amorphous In-Ga-O with In:Ga = 1:5, O atom (bonded to 1 In and 2 Ga; 2.85 Å from the defect) (the higher in coupling of 2 such) at an O vacancy holding two H (charge +2; as one H on metal and a hydroxyl; the missing O was bonded to 3 Ga; nearest metals Ga at 1.9 Å, Ga at 1.9 Å, Ga at 3.1 Å, Ga at 3.8 Å and Ga at 3.9 Å); LAK on r2SCAN geometries (remark: such values missed their lab check; a learned potential made the glass); ¹⁷O quadrupolar coupling constant C_Q: 6.66 MHz